Compound, Symmetry, Case, Functional, Remark, Result
Ti4NiC2, "Cmcm, #63", "Ni-site Al, 1 out of 6", DFT-r2SCAN, -, energy of substitution 0.56 eV
Cs3InF4, "R3m, #160", -, DFT-r2SCAN, -, atomic volume 26.5 Å^3/atom
AuCuAl, "Ama2, #40", "Au-site In, 1 out of 12", DFT-r2SCAN, -, density of states within about 0.4 eV of the Fermi energy 0.228 states/eV per atom
CaMnF6, Fm-3m, "Ga substituting for Mn, 1 in 4", DFT-r2SCAN, "doubtful: the moment doesn't fit the electron count, so bands are partly filled on this k-mesh", total spin magnetic moment of the cell 9.293 Bohr magnetons; largest local spin magnetic moment μ_spin 2.676 Bohr magnetons
SrPd2Al, "Pmmn, #59", "(010) surface plane, 3.4-Å-thick slab", DFT-r2SCAN, doubtful, density of states within about 0.2 eV of the Fermi energy 1.353 states/eV per atom
KBO2, "R-3c, #167", "neutral O monovacancy (4-fold site), calculated in a cell of 48 atoms", DFT-HSE06, -, theoretical largest Eg near the Fermi energy 4.704 eV; theoretical E_LUMO − E_HOMO 4.704 eV
V3B2, "P4/mbm, #127", "vanadium-site Ge (12-fold site), 1 out of 18", DFT-r2SCAN, -, unit cell dimension a 5.699 Å; unit cell dimension c 3.013 Å; average distance from the dopant site to its 12 nearest neighbors 2.528 Å; relative change in volume per atom 0.173 %
SrPdAuSn2, "P4/nmm, #129", -, DFT-PBEsol, -, formation energy per atom -0.67 eV per atom
orthorhombic Cd2SnO4, -, "neutral Ti at an interstitial site, calculated in a cell of 28 atoms", DD-r2SCANH, -, theoretical largest Eg near the Fermi energy 1.185 eV
ZnAl, P4/mmm, "(110) surface, 9.9 Å film", DFT-r2SCAN, -, density of states within about 0.2 eV of the Fermi energy 0.359 states/eV per atom
PdPtGe, "P4/nmm, #129", -, DFT-r2SCAN, -, unit cell dimension a 3.860 Å; unit cell dimension c 6.396 Å; density 13.04 g cm⁻³; ⟨dNN⟩ 2.442 Å; closest atom–atom distance 2.391 Å
LaCdGa2Al4, P4/mmm, -, DFT-PBEsol, -, "single-crystal elastic constant C33 136.2 GPa; single-crystal elastic constant C44 53.82 GPa; VRH Poisson's ratio 0.281; speed of sound (longitudinal, polycrystalline) 4.862 km/s; polycrystalline transverse sound velocity 2.683 km/s; Debye temperature from elastic constants 326.8 K"
BaBe2N2, "I4/mcm, #140", "(101) surface plane, 7.0-Å-thick slab", DFT-HSE06, -, theoretical smallest direct gap 2.421 eV
ordered MgIn0.8Al0.2, "P4/mmm, #123", "(110) surface plane, 6.8-Å-thick slab", DFT-PBEsol, -, theoretical band-gap energy 0.00 eV
YSc4AlN6, C2/m, "(100) surface, 14.2 Å film", DFT-HSE06, doubtful: the cell's symmetry or starting geometry may have kept it from a lower structure, theoretical band-gap energy 1.00 eV
TaMo3, "P4/nmm, #129", -, DFT-PBEsol, -, formation energy per atom -0.13 eV per atom